First-principles data

rhombohedral cadmium mercury zinc sulfide Cd2HgZnS4 in R3m, no. 160 / Stillinger-Weber (force field) / lowest zone-centre optic mode frequency (negative when imaginary): 47.98 cm^-1
hexagonal manganese germanide Mn3Ge in P63/mmc, no. 194 / HSE06 hybrid DFT (remark: doubtful) / lowest zone-centre optic mode frequency (negative when imaginary): 95.02 cm^-1
AlRu2B2 in P4/mbm / MACE-MPA-0 (machine-learned potential) (remark: doubtful: it relaxed to a cell whose proportions differ from the given one's by over 8%) / lowest zone-centre optic mode frequency (negative when imaginary): 52.55 cm^-1
A15 V3Pt, -0.75% [110] uniaxial strain / HSE06 hybrid DFT / lowest zone-centre optic mode frequency (negative when imaginary): 117.6 cm^-1
orthorhombic HfNbFe intermetallic in Imma, no. 74 / SG4 / lowest zone-centre optic mode frequency (negative when imaginary): 55.48 cm^-1
tetragonal copper mercury lead sulfide Cu2HgPbS4 in I-42m, no. 121 / PET-MAD-S 1.6 (machine-learned potential) (remark: metallic, and in good metals electrons carry most of the heat; the lattice part leaves out scattering by electrons, so may be too high) / lowest zone-centre optic mode frequency (negative when imaginary): 46.69 cm^-1 / κl,avg (300 K): 1.553 W m-1 K-1 / κph(300 K) perpendicular to the c axis: 1.815 W m-1 K-1 / phonon thermal conductivity along the c-axis at 300 K: 1.030 W m-1 K-1 / lattice thermal conductivity (κxx + κyy + κzz)/3 at 300 K with one isotope per element: 1.559 W m-1 K-1
rhombohedral Hf2Ti3Mn intermetallic in R-3m, no. 166 / GGA-PBEsol / lowest zone-centre optic mode frequency (negative when imaginary): 95.45 cm^-1
Sc2CSb in P63/mmc / r2SCAN meta-GGA / lowest zone-centre optic mode frequency (negative when imaginary): 60.33 cm^-1
trigonal BaTiP2O8 in P-3m1, no. 164 / HSE06 hybrid DFT / lowest zone-centre optic mode frequency (negative when imaginary): -77.63 cm^-1
cubic ReMn2Ga intermetallic in Fm-3m, no. 225 / MACE-MPA-0 (machine-learned potential) / lowest zone-centre optic mode frequency (negative when imaginary): 163.0 cm^-1
rhombohedral lithium magnesium cadmium nitride Li2MgCdN2 in R3m, no. 160 / PET-OMat-S (machine-learned potential) / lowest zone-centre optic mode frequency (negative when imaginary): 156.8 cm^-1
orthorhombic BaAl2Se2Te2 in Cccm, no. 66, -2% [100] uniaxial strain / r2SCAN meta-GGA / lowest zone-centre optic mode frequency (negative when imaginary): 26.69 cm^-1 / average ε∞: 5.318 / directionally averaged long-wavelength refractive index: 2.306
Ir2NiAu2 in R-3m / r2SCAN meta-GGA / lowest zone-centre optic mode frequency (negative when imaginary): 47.14 cm^-1
tetragonal niobium gallium silicide Nb4GaSi in I422, no. 97, keeping the Zr4GaSi lattice / HSE06 hybrid DFT / lowest zone-centre optic mode frequency (negative when imaginary): 84.71 cm^-1
tetragonal NbZnPt2 intermetallic in P4/mmm, no. 123 / HSE06 hybrid DFT / lowest zone-centre optic mode frequency (negative when imaginary): 30.08 cm^-1
tetragonal strontium magnesium antimonide SrMgSb in I4/mmm, no. 139 / SevenNet-0+D3(BJ) (machine-learned potential) / lowest zone-centre optic mode frequency (negative when imaginary): 41.33 cm^-1
YbHgSn in P63mc, +2% biaxial strain in the (0001) plane, other dimensions held / MACE-MPA-0 (machine-learned potential) / lowest zone-centre optic mode frequency (negative when imaginary): 50.76 cm^-1
ScHfSnN in P-6m2 / SevenNet-0 (machine-learned potential) / lowest zone-centre optic mode frequency (negative when imaginary): 41.97 cm^-1
tetragonal LaZr2Ir2 intermetallic in I4/mmm, no. 139, at 1 gigapascals / GGA-PBEsol / lowest zone-centre optic mode frequency (negative when imaginary): 77.08 cm^-1
GdVO4 in P4/nbm, -1% uniaxial strain along [110] / GGA-PBEsol / lowest zone-centre optic mode frequency (negative when imaginary): 102.9 cm^-1
K2Ga2GeO6 in C2/m, at 9 GPa / GGA-PBEsol / lowest zone-centre optic mode frequency (negative when imaginary): 122.5 cm^-1
TaNi6Sn in P4/mmm, +2% biaxial strain in the (110) plane / GGA-PBEsol / lowest zone-centre optic mode frequency (negative when imaginary): 106.8 cm^-1
tetragonal cadmium tin telluride Cd4SnTe5 in I4/mmm, no. 139 / GGA-PBEsol / lowest zone-centre optic mode frequency (negative when imaginary): 24.94 cm^-1
tetragonal cadmium mercury magnesium telluride CdHg2MgTe4 in I-4, no. 82 / GGA-PBEsol / lowest zone-centre optic mode frequency (negative when imaginary): 24.57 cm^-1